DFT results

* rhombohedral HfSiC2 (11-20) surface (R3m), 9.8 Å film: DFT (PBEsol) electron affinity 3.0 eV
* chalcopyrite silver gallium sulfide (110) surface (I-42d), 6.0 Å film: DFT (PBEsol) electron affinity 4.2 eV
* Ca2SbCl (P3m1), (11-20) surface, 9.2 Å film: DFT (PBEsol) electron affinity 2.8 eV
* rock-salt magnesium telluride (001) surface, 14.9 Å film: PBE+D3 electron affinity 4.5 eV
* α-quartz SiO2 (P3221), (0001) surface, 16.3 Å film: PBE+D3(BJ) electron affinity 4.1 eV; vs experiment: SiO2 (amorphous): electron affinity = 0.9 eV (298 K)
* β-lead(II) oxide (Pbcm), atomically thin sheet, 2 layers: HSE06+D3(BJ) electron affinity 2.0 eV
* monoclinic InAlN2 (010) surface (Cm), 5.0 Å film: HSE06@PBE electron affinity 4.2 eV
* TaVO5 (P21/m), (010) surface, 9.3 Å film: vdW-DF-cx electron affinity 5.1 eV